Simulation summary

Formula; Case; Theory; Remark; Energy change on adsorption of the intact molecule (negative if bound) [eV]
hydroxylated m-HfO2(-111) (2.3 terminal OH/nm², 2.3 bridging OH/nm²); "MoO2Cl2 adsorbed on a full inhibitor layer of (dimethylamino)trimethylsilane (bound by SiMe3(NMe2) + H* → SiC3H9* + C2H7N; 3.1 per nm²), less one molecule per cell,, 1.31 nm² cell"; rev-vdW-DF2//r2SCAN+rVV10; "not checked against measurements; the reference layer relaxed to a lower form"; -1.57